DFT results

Task: estimate the CCSD(T)//ωB97X-D3(BJ) result for dissociative electron capture by gaseous N2F4 to give NF2⁻ and NF2 (parent molecule: tetrafluorohydrazine) (remark: not checked against measurements).
Answer: thermochemical threshold energy at 0 K -0.23 eV

Q: What does B2GP-PLYP-D3(BJ)//ωB97X-D3(BJ) give for the capture of a free electron by vapor-phase SiH(SiH3)2 with dissociation to SiH3SiH⁻ + SiH3 (remark: not checked against measurements)?
A: The thermochemical threshold energy at 0 K is 1.05 eV.

Task: estimate the ωB97M-V//ωB97X-D3(BJ) result for the gas-phase dissociative ionization e⁻ + AlH3(NMe3) → AlH2(NMe3)⁺ + H + 2 e⁻ (remark: not checked against measurements).
Answer: thermochemical threshold energy at 0 K 8.94 eV

Task: estimate the B2GP-PLYP-D3(BJ)//ωB97X-D3(BJ) result for the gas-phase dissociative electron attachment e⁻ + ZnH(SMe) → ZnH⁻ + SMe (remark: not checked against measurements).
Answer: thermochemical threshold energy at 0 K 2.60 eV

Task: estimate the PBE0-D3(BJ)//ωB97X-D3(BJ) result for the gas-phase dissociative electron attachment e⁻ + WOF4(NHMe2) → WF4(NHMe2) + O⁻ (remark: not checked against measurements).
Answer: thermochemical threshold energy at 0 K 5.72 eV

Task: estimate the PBE0-D3(BJ)//ωB97X-D3(BJ) result for the gas-phase electron-impact dissociative ionization e + Al(OAc)2 → Al(OAc)⁺ + OAc + 2e (remark: not checked against measurements).
Answer: thermochemical threshold energy at 0 K 11.60 eV

Task: estimate the r2SCAN-D4//ωB97X-D3(BJ) result for the gas-phase dissociative electron attachment e⁻ + SiOCl → SiO + Cl⁻ (remark: not checked against measurements).
Answer: thermochemical threshold energy at 0 K -1.34 eV

Q: What does B2GP-PLYP-D3(BJ)//ωB97X-D3(BJ) give for the gas-phase dissociative ionization e⁻ + TaO2Cl → TaOCl⁺ + O + 2 e⁻ (remark: not checked against measurements)?
A: The thermochemical threshold energy at 0 K is 14.91 eV.

Q: What does B2GP-PLYP-D3(BJ)//ωB97X-D3(BJ) give for the gas-phase dissociative ionization e⁻ + ZrCl2(OtBu) → ZrCl(OtBu) + Cl⁺ + 2 e⁻ (remark: not checked against measurements; a ground state's spin is unsure)?
A: The thermochemical threshold energy at 0 K is 18.32 eV.

Task: estimate the CCSD(T)//ωB97X-D3(BJ) result for the gas-phase DI channel e⁻ + SiH2ClBr → 2e⁻ + SiH2Br⁺ + Cl (remark: not checked against measurements).
Answer: thermochemical threshold energy at 0 K 12.42 eV

Q: What does CCSD(T)//ωB97X-D3(BJ) give for the gas-phase ion-pair formation e⁻ + SeMe(NHMe) → SeMe⁻ + NHMe⁺ (rearranged) + e⁻ (remark: not checked against measurements)?
A: The thermochemical threshold energy at 0 K is 6.48 eV.

Q: What does PBE0-D3(BJ)//ωB97X-D3(BJ) give for the gas-phase dissociative electron attachment e⁻ + AsH2(SiMe3) → AsH2 + SiMe3⁻ (remark: not checked against measurements)?
A: The thermochemical threshold energy at 0 K is 2.19 eV.

Q: What does r2SCAN-D4//ωB97X-D3(BJ) give for H atom elimination from Ta(O)H upon gas-phase electron capture to leave the TaO⁻ anion (remark: not checked against measurements; a ground state's spin is unsure)?
A: The thermochemical threshold energy at 0 K is 1.88 eV.

Q: What does ωB97M-V//ωB97X-D3(BJ) give for the gas-phase dissociative ionization e⁻ + As(tBu)Cl2 → AsCl2 + tBu⁺ + 2 e⁻ (remark: not checked against measurements)?
A: The thermochemical threshold energy at 0 K is 9.09 eV.

Q: What does CCSD(T)//ωB97X-D3(BJ) give for dissociative electron attachment to gas-phase HfS2 yielding S⁻ and HfS (remark: not checked against measurements)?
A: The thermochemical threshold energy at 0 K is 2.38 eV.

Q: What does PBE0-D3(BJ)//ωB97X-D3(BJ) give for the gas-phase dissociative electron attachment e⁻ + 1,3-C4F6 → CF2CFCCF2 + F⁻ (parent molecule: hexafluoro-1,3-butadiene) (remark: not checked against measurements)?
A: The thermochemical threshold energy at 0 K is 1.22 eV.

Q: What does ωB97M-V//ωB97X-D3(BJ) give for the gas-phase ion-pair formation e⁻ + Te(NMe2)2 → Te(NMe2)⁺ + NMe2⁻ + e⁻ (remark: not checked against measurements; spin-contaminated)?
A: The thermochemical threshold energy at 0 K is 8.78 eV.

Task: estimate the r2SCAN-D4//ωB97X-D3(BJ) result for the gas-phase dissociative ionization e⁻ + TaCl4(OCH2CF3) → TaCl4⁺ + OCH2CF3 + 2 e⁻ (remark: not checked against measurements).
Answer: thermochemical threshold energy at 0 K 11.01 eV

Q: What does B2GP-PLYP-D3(BJ)//ωB97X-D3(BJ) give for the gas-phase electron-impact dissociative ionization e + RuO2(OH)2 → RuO2(OH)⁺ + OH + 2e (remark: not checked against measurements)?
A: The thermochemical threshold energy at 0 K is 12.56 eV.

Q: What does PBE0-D3(BJ)//ωB97X-D3(BJ) give for the electron-induced dipolar dissociation of gaseous AlF3(CO) into F⁻ and AlF2(CO)⁺ (remark: not checked against measurements)?
A: The thermochemical threshold energy at 0 K is 10.88 eV.

Q: What does ωB97M-V//ωB97X-D3(BJ) give for H atom elimination from CHF2OCH3 upon gas-phase electron capture to leave the CHF2OCH2⁻ anion (parent molecule: difluoromethyl methyl ether) (remark: not checked against measurements)?
A: The thermochemical threshold energy at 0 K is 3.42 eV.

Task: estimate the ωB97M-V//ωB97X-D3(BJ) result for the gas-phase dissociative ionization e⁻ + BMeCl → BCl⁺ + CH3 + 2 e⁻ (remark: not checked against measurements).
Answer: thermochemical threshold energy at 0 K 12.64 eV

Task: estimate the B2GP-PLYP-D3(BJ)//ωB97X-D3(BJ) result for the gas-phase dissociative ionization e⁻ + ZnMe(hmds) → ZnMe⁺ + hmds + 2 e⁻ (hmds: bis(trimethylsilyl)amido) (remark: not checked against measurements).
Answer: thermochemical threshold energy at 0 K 11.41 eV

Q: What does r2SCAN-D4//ωB97X-D3(BJ) give for the gas-phase dissociative ionization e⁻ + BMe2(iPr) → BMe2⁺ + iPr + 2 e⁻ (remark: not checked against measurements)?
A: The thermochemical threshold energy at 0 K is 9.78 eV.